| crystal | space group | case | method | remark | ΔE_sub [eV] |
|---|---|---|---|---|---|
| Ba1 S3 Sr2 | Immm, #71 | substitutional scandium impurity at the strontium site, 1 in 10 | HSE06 | - | 1.75 |
| Mo3 Te4 | R-3, #148 | substitutional nitrogen impurity at the tellurium site (3-fold site), 1 in 16 | TM | doubtful: it includes the strain energy of another functional's geometry | 1.25 |
| Al3 Ca3 Ge2 Pd1 | P31m, #157 | substitutional gallium impurity at the germanium site, 1 in 6 | HSE06 | - | 0.72 |
| Ag1 C1 N1 O1 | P2_1/m, #11 | substitutional indium impurity at the silver site, 1 in 8 | r2SCAN+rVV10 | doubtful: it includes the strain energy of another functional's geometry | -0.29 |